Calculated properties

* SiHCl₃* on Ni/Si-terminated NiSi(111) bearing 1.9 pre-adsorbed N,N′-dimethylacetamidinate (Me-amd) ligands per nm², 1.54 nm² cell, Me-amd: N,N'-dimethylacetamidinate: rev-vdW-DF2 (remark: this method missed its lab check on clean surfaces; the clean surface's cell may differ in width) adsorption energy difference from the bare surface (positive if weaker) -0.21 eV
* CH₃O on Rh(211) in the presence of preadsorbed EtCp (1.7 ligands/nm²), surface cell area 1.78 nm²: optB88-vdW//rev-vdW-DF2 (remark: the same calculation in rev-vdW-DF2 missed its lab check on clean surfaces; the clean surface's cell may differ in width) adsorption energy difference from the bare surface (positive if weaker) -0.01 eV
* CH3CHOH adsorbed on Mo(110) precovered with 2.3 (Cp) per nm², 1.75 nm² cell: RPBE//rev-vdW-DF2 (remark: the same calculation in rev-vdW-DF2 missed its lab check on clean surfaces; the clean surface's cell may differ in width) adsorption energy difference from the bare surface (positive if weaker) 0.54 eV
* SiH3Cl adsorbed on Si-terminated Mo3Si(110) precovered with 17.7 Mo per nm², 1.35 nm² cell: optB88-vdW//rev-vdW-DF2 (remark: the same calculation in rev-vdW-DF2 missed its lab check on clean surfaces; an adsorbed state may be short-lived; it may split as it lands; it binds differently on the clean surface) adsorption energy difference from the bare surface (positive if weaker) 0.54 eV